Task: estimate the r2SCAN+rVV10 result for La4IrTe3 in P2/c.
Answer: minimum lanthanum–iridium bond distance d_min 2.81 Å and minimum lanthanum–tellurium bond distance d_min 3.17 Å

Task: estimate the r2SCAN result for La4Ni3Pb4 in R3.
Answer: shortest Ni–Ni distance 2.45 Å, minimum lanthanum–nickel bond distance d_min 2.69 Å, minimum nickel–lead bond distance d_min 2.72 Å and shortest Pb–Pb distance 2.98 Å

Q: What does r2SCAN+U give for TlNiSO4 in P21/m, no. 11?
A: The minimum sulfur–oxygen bond distance d_min is 1.46 Å, the minimum nickel–oxygen bond distance d_min is 2.00 Å and the minimum thallium–nickel bond distance d_min is 2.76 Å.

Task: estimate the r2SCAN result for Gd3NiGa5 in P-62m, no. 189.
Answer: minimum nickel–gallium bond distance d_min 2.66 Å, shortest Ga–Ga distance 2.72 Å and minimum gadolinium–nickel bond distance d_min 2.79 Å

Task: estimate the r2SCAN result for BaCeGeO5 in C2/c, no. 15.
Answer: minimum germanium–oxygen bond distance d_min 1.77 Å, minimum cerium–oxygen bond distance d_min 2.11 Å and minimum barium–oxygen bond distance d_min 2.59 Å

Task: estimate the r2SCAN result for V6PtSn in Pm-3, no. 200.
Answer: shortest V–V distance 2.36 Å, minimum vanadium–platinum bond distance d_min 2.71 Å and minimum vanadium–tin bond distance d_min 2.75 Å

Task: estimate the r2SCAN+rVV10 result for C10H14CuN2O6Se in P-1, no. 2.
Answer: minimum hydrogen–oxygen bond distance d_min 0.98 Å, minimum hydrogen–carbon bond distance d_min 1.08 Å, minimum nitrogen–carbon bond distance d_min 1.33 Å, minimum oxygen–selenium bond distance d_min 1.68 Å and minimum copper–oxygen bond distance d_min 1.93 Å

Q: What does r2SCAN give for Sr2Ni5Cu5 in Pmmm, no. 47?
A: The shortest Ni–Ni distance is 2.39 Å, the minimum nickel–copper bond distance d_min is 2.43 Å and the minimum strontium–nickel bond distance d_min is 2.91 Å.

Q: What does r2SCAN+rVV10 give for NaLuP2Se6 in P-31c, no. 163?
A: The minimum phosphorus–selenium bond distance d_min is 2.20 Å, the minimum lutetium–selenium bond distance d_min is 2.80 Å and the minimum sodium–selenium bond distance d_min is 3.00 Å.

Q: What does r2SCAN+rVV10 give for (C8H6O4)(C4H4N2) in P-1?
A: The minimum hydrogen–oxygen bond distance d_min is 1.02 Å, the minimum carbon–hydrogen bond distance d_min is 1.08 Å, the minimum carbon–oxygen bond distance d_min is 1.22 Å, the minimum carbon–nitrogen bond distance d_min is 1.33 Å and the shortest C–C distance is 1.38 Å.

Task: estimate the r2SCAN result for CaAgGa3 in Cmcm.
Answer: minimum silver–gallium bond distance d_min 2.53 Å, shortest Ga–Ga distance 2.60 Å and minimum calcium–gallium bond distance d_min 3.20 Å

Task: estimate the r2SCAN+rVV10 result for La3BiSb2 in Immm, no. 71.
Answer: minimum lanthanum–antimony bond distance d_min 3.26 Å and minimum lanthanum–bismuth bond distance d_min 3.28 Å

Q: What does r2SCAN+rVV10 give for C16H12Cl2F2N2 in P21/c, no. 14?
A: The minimum carbon–hydrogen bond distance d_min is 1.08 Å, the minimum carbon–nitrogen bond distance d_min is 1.27 Å, the minimum carbon–fluorine bond distance d_min is 1.34 Å, the shortest C–C distance is 1.39 Å and the minimum carbon–chlorine bond distance d_min is 1.72 Å.

Task: estimate the r2SCAN result for NbV6Mo12 in P-1, no. 2.
Answer: minimum vanadium–molybdenum bond distance d_min 2.62 Å, shortest Mo–Mo distance 2.66 Å and minimum niobium–molybdenum bond distance d_min 2.71 Å

Task: estimate the r2SCAN result for LaYPd4Sn2 in P-6m2, no. 187.
Answer: minimum palladium–tin bond distance d_min 2.74 Å, minimum yttrium–palladium bond distance d_min 2.95 Å and minimum lanthanum–palladium bond distance d_min 3.09 Å

Task: estimate the r2SCAN+rVV10 result for C10H10F2N6O6 in P21/c, no. 14.
Answer: minimum hydrogen–nitrogen bond distance d_min 1.01 Å, minimum carbon–hydrogen bond distance d_min 1.08 Å, minimum carbon–oxygen bond distance d_min 1.22 Å, minimum carbon–nitrogen bond distance d_min 1.31 Å and minimum carbon–fluorine bond distance d_min 1.34 Å

Q: What does r2SCAN give for Y3MgC4 in Immm, no. 71?
A: The shortest C–C distance is 1.42 Å, the minimum magnesium–carbon bond distance d_min is 2.42 Å and the minimum yttrium–carbon bond distance d_min is 2.53 Å.

Q: What does r2SCAN+rVV10 give for C24H24I2S2Si2 in P-1, no. 2?
A: The minimum carbon–hydrogen bond distance d_min is 1.08 Å, the shortest C–C distance is 1.36 Å, the minimum carbon–sulfur bond distance d_min is 1.74 Å, the minimum silicon–carbon bond distance d_min is 1.86 Å and the minimum carbon–iodine bond distance d_min is 2.10 Å.

Q: What does r2SCAN give for Ba6O5Se in C2/m, no. 12?
A: The minimum barium–oxygen bond distance d_min is 2.61 Å and the minimum barium–selenium bond distance d_min is 3.12 Å.

Q: What does r2SCAN give for KPu2F6 in I4/mmm?
A: The minimum plutonium–fluorine bond distance d_min is 2.39 Å and the minimum potassium–fluorine bond distance d_min is 2.68 Å.

Q: What does r2SCAN give for GdY2PdPt2In3 in Amm2?
A: The minimum palladium–indium bond distance d_min is 2.75 Å, the minimum platinum–indium bond distance d_min is 2.89 Å, the minimum gadolinium–platinum bond distance d_min is 3.01 Å and the minimum yttrium–platinum bond distance d_min is 3.01 Å.

Q: What does r2SCAN give for Sc4FeSe in Pnma, no. 62?
A: The minimum scandium–iron bond distance d_min is 2.63 Å and the minimum scandium–selenium bond distance d_min is 2.83 Å.

Task: estimate the r2SCAN result for Sr2IrPtZn6 in Fm-3m, no. 225.
Answer: minimum iridium–zinc bond distance d_min 2.40 Å, minimum platinum–zinc bond distance d_min 2.42 Å and minimum strontium–zinc bond distance d_min 3.40 Å

Task: estimate the r2SCAN result for Na4Y3AsS8 in R-3m, no. 166.
Answer: minimum arsenic–sulfur bond distance d_min 2.64 Å, minimum yttrium–sulfur bond distance d_min 2.73 Å and minimum sodium–sulfur bond distance d_min 2.88 Å

Q: What does r2SCAN give for Mn2GeTe2F2 in P-4m2, no. 115?
A: The minimum manganese–fluorine bond distance d_min is 2.27 Å and the minimum germanium–tellurium bond distance d_min is 2.83 Å.

Q: What does r2SCAN give for Pt2Zn3 in C2/m, no. 12?
A: The shortest Zn–Zn distance is 2.54 Å and the minimum platinum–zinc bond distance d_min is 2.57 Å.

Q: What does r2SCAN+rVV10 give for Rb4NpPu3Te8 in R-3m, no. 166?
A: The minimum neptunium–tellurium bond distance d_min is 3.16 Å, the minimum plutonium–tellurium bond distance d_min is 3.16 Å and the minimum rubidium–tellurium bond distance d_min is 3.63 Å.

Q: What does r2SCAN give for CeNiSn3 in Cmmm, no. 65?
A: The minimum nickel–tin bond distance d_min is 2.47 Å and the minimum cerium–tin bond distance d_min is 3.36 Å.

Task: estimate the r2SCAN result for Ag4Ga in Fdd2, no. 43.
Answer: minimum silver–gallium bond distance d_min 2.71 Å

Q: What does r2SCAN give for Ni2Rh3Ir2 in P-1, no. 2?
A: The minimum nickel–rhodium bond distance d_min is 2.60 Å and the minimum rhodium–iridium bond distance d_min is 2.61 Å.

Task: estimate the r2SCAN result for Pt4Zn3Al in I4/mmm, no. 139.
Answer: minimum platinum–aluminum bond distance d_min 2.64 Å and minimum platinum–zinc bond distance d_min 2.64 Å

Task: estimate the r2SCAN result for ScZrGa in I4mm.
Answer: minimum scandium–gallium bond distance d_min 2.93 Å and minimum zirconium–gallium bond distance d_min 2.94 Å